When the (110) facet of K3CuSn2Si2 in Pmmn is calculated with DFT-r2SCAN (remark: may be polar), the E_surf is 0.33 J/m².
When the (112) facet of Hg3Cd3In in I4mm is calculated with DFT-r2SCAN, the E_surf is 0.38 J/m².
We ran r²SCAN+U on the (10-17) facet of NiFe2PdO6 in R3 and found that its E_surf is 1.48 J/m².
We ran DFT-r2SCAN on the (010) surface of Ba2Mn3GaAs4 in C222 and found that its E_surf is 0.59 J/m².
When the (10-10) facet of Mg6Pd3Sn in P-3m1 is calculated with DFT-r2SCAN, the E_surf is 0.93 J/m².
When the (101) facet of GaIrTeO6 in P4_2nm is calculated with DFT-r2SCAN, the E_surf is 1.22 J/m².
When the (001) surface of Ba3TeO6 in I4/m is calculated with DFT-r2SCAN, the E_surf is 0.91 J/m².
When the (001) surface of Ag3SnGe3SiP6 in I222 is calculated with r²SCAN+rVV10, the E_surf is 1.13 J/m².
When the (01-11) facet of δ-Sb2Te is calculated with r²SCAN+rVV10, the E_surf is 0.47 J/m².
When the (131) facet of LaSc3Te6 in C2/m is calculated with DFT-r2SCAN, the E_surf is 0.36 J/m².
We ran r²SCAN+rVV10 on the (2-1-16) surface of KNaSn2Cl6 in R3 and found that its E_surf is 0.21 J/m².
When the (11-21) facet of MgSi12C12 in P3m1 is calculated with DFT-r2SCAN (remark: may be polar), the E_surf is 3.07 J/m².
When the (13-1) facet of NaCu3Hf2O6 in C2/m is calculated with DFT-r2SCAN, the E_surf is 0.88 J/m².
When the (001) facet of LiCa3Ni8O16 in P1 is calculated with DFT-r2SCAN, the E_surf is 1.18 J/m².
We ran DFT-r2SCAN on the (11-20) facet of Mg2Pd in P6_222 and found that its E_surf is 0.98 J/m².
When the (010) facet of TlHg3Cd3SnAs3Se12 in P1 is calculated with r²SCAN+rVV10, the E_surf is 0.42 J/m².
When the (0001) facet of Ni4V2O9 in P-3c1 is calculated with r²SCAN+U, the E_surf is 1.15 J/m².
We ran DFT-r2SCAN on the (102) facet of Be2Si2C3 in I-4m2 (remark: may be polar) and found that its E_surf is 2.52 J/m².
We ran DFT-r2SCAN on the (112) facet of ErNiZnSi2 in P4/nmm (spin-paired calculation) and found that its E_surf is 1.35 J/m².
When the (100) facet of AlCr2Te4 in Fd-3m is calculated with DFT-r2SCAN, the E_surf is 0.45 J/m².
We ran DFT-r2SCAN on the (01-12) surface of GaGeP in P3m1 (remark: may be polar) and found that its E_surf is 1.08 J/m².
When the (10-12) facet of TiTa4MoAs6 in P-6m2 is calculated with DFT-r2SCAN, the E_surf is 1.80 J/m².
We ran r²SCAN+rVV10 on the (021) surface of Se5S in C2/c and found that its E_surf is 0.19 J/m².
We ran r²SCAN+rVV10 on the (130) facet of MgI2 (magnesium iodide) in Ibam and found that its E_surf is 0.09 J/m².